DFT results

[Co(C<sub>2</sub>H<sub>4</sub>O<sub>7</sub>P<sub>2</sub>)(H<sub>2</sub>O)<sub>3</sub>]⁻(aq), octahedral, quintet, ligand bound by 1 alcohol O and 2 phosphoryl O, protonated at phosphoryl O; ligand, in any protonation state: 1-hydroxyethane-1,1-diphosphonate by ωB97M-V/SMD//B3LYP-D4 with no outer waters (remark: a ligand is largely a radical, so the oxidation state is only formal) -> Wiberg bond order from Co to the ligand's phosphoryl O 0.19, Wiberg bond order from Co to the ligand's alcohol O 0.18, minimum Co–water Wiberg bond order 0.14, maximum Co–OH₂ Wiberg bond index 0.15
aqueous [Co(HPO4)(H2O)5], octahedral, quartet, ligand bound by 1 phosphoryl O, protonated at phosphoryl O; ligand, in any protonation state: phosphate by ωB97M-V/SMD//B3LYP-D4 with no outer waters (remark: a structure keeps a stray imaginary mode) -> Wiberg bond order from Co to the ligand's phosphoryl O 0.23, minimum Co–water Wiberg bond order 0.14, maximum Co–OH₂ Wiberg bond index 0.16